Computed values

Q: What does r2SCAN+rVV10 with HSE06 band edges give for cubic TiC(100) on tetragonal ZrSiO$_4$(110) (remark: this method failed a lab check: a barrier's change between two metals on one substrate)?
A: The Φ$_{Bn}$ is 2.08 eV and the Φ$_{Bp}$ is 4.41 eV.

Q: What does r2SCAN with HSE06 band edges give for Ca5Sb3 on SiGe(001) (remark: this method failed its lab check)?
A: The Φ$_{Bn}$ is 0.21 eV and the Φ$_{Bp}$ is 0.82 eV.

Task: estimate the r2SCAN+rVV10 with HSE06 band edges result for the TiO2-terminated SrTiO$_3$(001)/Pb(111) interface.
Answer: Φ$_{Bn}$ 0.31 eV

Task: estimate the r2SCAN+rVV10 with HSE06 band edges result for Pm-3m FeNi3(110) on R-3m B6O(01-12) (remark: this method failed a lab check: a barrier's change between two metals on one substrate).
Answer: Φ$_{Bn}$ 1.13 eV and Φ$_{Bp}$ 1.67 eV

Task: estimate the r2SCAN with HSE06 band edges result for the TaV$_2$/Ge(111) interface (remark: this method failed its lab check).
Answer: Φ$_{Bn}$ 0.51 eV and Φ$_{Bp}$ 0.15 eV

Q: What does r2SCAN+rVV10 with HSE06 band edges give for tetragonal TaMoN(001) on cubic InSb(100) (remark: this method failed a lab check: a barrier's change between two metals on one substrate)?
A: The Φ$_{Bn}$ is -0.03 eV and the Φ$_{Bp}$ is 0.12 eV.

Task: estimate the r2SCAN+rVV10 with HSE06 band edges result for orthorhombic Ag$_3$Sn(100) on cubic RbMnF$_3$(111) (remark: this method failed a lab check: a barrier's change between two metals on one substrate).
Answer: Φ$_{Bn}$ 3.05 eV and Φ$_{Bp}$ 2.44 eV

Q: What does r2SCAN+rVV10 with HSE06 band edges give for cubic LuS(100) on cubic CaS(100) (remark: this method failed a lab check: a barrier's change between two metals on one substrate)?
A: The Φ$_{Bn}$ is 0.28 eV and the Φ$_{Bp}$ is 3.12 eV.

Q: What does r2SCAN with HSE06 band edges give for the LaGe/InGaAs$_2$(001) interface (remark: this method failed its lab check)?
A: The Φ$_{Bn}$ is -0.14 eV and the Φ$_{Bp}$ is 0.65 eV.

Task: estimate the r2SCAN+rVV10 with HSE06 band edges result for cubic Nb(110) on orthorhombic LaLuO$_3$(100) (remark: this method failed a lab check: a barrier's change between two metals on one substrate).
Answer: Φ$_{Bn}$ 2.00 eV and Φ$_{Bp}$ 4.56 eV

Q: What does r2SCAN with HSE06 band edges give for Re on α-Ga2O3(11-20) (remark: this method failed its lab check)?
A: The Φ$_{Bn}$ is 0.42 eV and the Φ$_{Bp}$ is 4.20 eV.

Q: What does r2SCAN+rVV10 with HSE06 band edges give for the baddeleyite-structured ZrO$_2$(001)/V(110) interface?
A: The Φ$_{Bn}$ is 0.92 eV.

Q: What does r2SCAN with HSE06 band edges give for CaAg on Ge(111) (remark: this method failed its lab check)?
A: The Φ$_{Bn}$ is 0.50 eV and the Φ$_{Bp}$ is 0.15 eV.

Task: estimate the r2SCAN with hybrid band edges result for the a-Ti$_{0.7}$Hf$_{0.3}$O$_2$/Ge interface (remark: a learned potential made the glass; this method failed its lab check).
Answer: ΔE$_c$ (insulator relative to the semiconductor) 1.315 eV and ΔE$_v$ (semiconductor relative to the insulator) 2.983 eV

Task: estimate the r2SCAN+rVV10 with HSE06 band edges result for tetragonal MnPd(001) on orthorhombic BaMgF$_4$(010) (remark: this method failed a lab check: a barrier's change between two metals on one substrate).
Answer: Φ$_{Bn}$ 3.23 eV and Φ$_{Bp}$ 6.24 eV

Q: What does r2SCAN+rVV10 with HSE06 band edges give for cubic Cu(110) on cubic BeSe(110) (remark: this method failed a lab check: a barrier's change between two metals on one substrate)?
A: The Φ$_{Bn}$ is 1.55 eV and the Φ$_{Bp}$ is 1.78 eV.

Task: estimate the r2SCAN+rVV10 with HSE06 band edges result for tetragonal TiAl(101) on orthorhombic GdScO$_3$(110) (remark: this method failed a lab check: a barrier's change between two metals on one substrate; 4f levels left out).
Answer: Φ$_{Bn}$ 1.87 eV and Φ$_{Bp}$ 4.41 eV

Task: estimate the r2SCAN with HSE06 band edges result for the ErSb/AlGaAs$_2$(001) interface (remark: this method failed a lab check: a barrier's change between two contacts on one III–V crystal; this method failed a lab check: a barrier's change between two nitrides or other such compounds on Si or Ge; 4f levels left out).
Answer: Φ$_{Bn}$ 0.44 eV and Φ$_{Bp}$ 1.29 eV

Q: What does r2SCAN with HSE06 band edges give for the LaGa$_2$/AlGaN$_2$(000$\bar{1}$) interface (remark: this method failed its lab check)?
A: The Φ$_{Bn}$ is 1.97 eV and the Φ$_{Bp}$ is 2.21 eV.

Task: estimate the r2SCAN+rVV10 with HSE06 band edges result for cubic LaZn(110) on monoclinic Ca$_3$WO$_6$(001) (remark: this method failed a lab check: a barrier's change between two metals on one substrate).
Answer: Φ$_{Bn}$ 0.56 eV and Φ$_{Bp}$ 4.06 eV

Task: estimate the r2SCAN with HSE06 band edges result for the Ca/BeTe(001) interface (remark: this method failed a lab check: a barrier's change between two contacts on one III–V crystal; this method failed a lab check: a barrier's change between two nitrides or other such compounds on Si or Ge).
Answer: Φ$_{Bn}$ 0.86 eV and Φ$_{Bp}$ 1.54 eV

Q: What does r2SCAN+rVV10 with HSE06 band edges give for hexagonal Ti$_5$Si$_3$(10$\bar{1}$0) on cubic Ca$_2$Nb$_2$O$_7$(110) (remark: this method failed a lab check: a barrier's change between two metals on one substrate)?
A: The Φ$_{Bn}$ is 0.31 eV and the Φ$_{Bp}$ is 2.62 eV.

Task: estimate the r2SCAN+rVV10 with HSE06 band edges result for TiSi$_2$(001) [Fddd] on trigonal SrMg$_2$Bi$_2$(0001) (remark: this method failed a lab check: a barrier's change between two metals on one substrate).
Answer: Φ$_{Bn}$ 0.44 eV

Q: What does r2SCAN with hybrid band edges give for the a-Ho$_{0.6}$Ta$_{0.4}$O$_{1.9}$/GaN interface (remark: a learned potential made the glass; this method failed a lab check: barrier for electrons; 4f levels left out)?
A: The ΔE$_c$ (insulator relative to the semiconductor) is 1.592 eV.

Q: What does r2SCAN+rVV10 with HSE06 band edges give for trigonal ZrTe$_2$(0001) on cubic LiI(110) (remark: this method failed a lab check: a barrier's change between two metals on one substrate)?
A: The Φ$_{Bn}$ is 3.56 eV and the Φ$_{Bp}$ is 1.41 eV.

Q: What does r2SCAN+rVV10 with HSE06 band edges give for cubic MgCu$_2$(111) on cubic BaF$_2$(111) (remark: this method failed a lab check: a barrier's change between two metals on one substrate)?
A: The Φ$_{Bn}$ is 2.22 eV and the Φ$_{Bp}$ is 6.62 eV.

Task: estimate the r2SCAN+rVV10 with HSE06 band edges result for tetragonal Pt$_2$Si(101) on cubic AlP(110) (remark: this method failed a lab check: a barrier's change between two metals on one substrate).
Answer: Φ$_{Bn}$ 0.94 eV and Φ$_{Bp}$ 1.32 eV

Q: What does r2SCAN with HSE06 band edges give for the Lu/GaSb(001) interface (remark: this method failed a lab check: a barrier's change between two contacts on one III–V crystal; this method failed a lab check: a barrier's change between two nitrides or other such compounds on Si or Ge)?
A: The Φ$_{Bn}$ is 0.00 eV and the Φ$_{Bp}$ is 0.54 eV.

Q: What does r2SCAN with HSE06 band edges give for Nb3Au on 3C-SiC(001) (remark: this method failed its lab check)?
A: The Φ$_{Bn}$ is 0.69 eV and the Φ$_{Bp}$ is 1.53 eV.

Q: What does r2SCAN with hybrid band edges give for the a-Sn$_{0.7}$Ta$_{0.3}$O$_{2.15}$/GaN interface (remark: a learned potential made the glass; this method failed a lab check: barrier for electrons)?
A: The ΔE$_c$ (insulator relative to the semiconductor) is -0.328 eV.

Q: What does r2SCAN+rVV10 with HSE06 band edges give for the diamond-structured C(111)/AgMg(110) interface?
A: The Φ$_{Bn}$ is 3.83 eV.

Q: What does r2SCAN with HSE06 band edges give for the RhGa/CdTe(110) interface (remark: this method failed its lab check)?
A: The Φ$_{Bn}$ is 0.20 eV and the Φ$_{Bp}$ is 1.04 eV.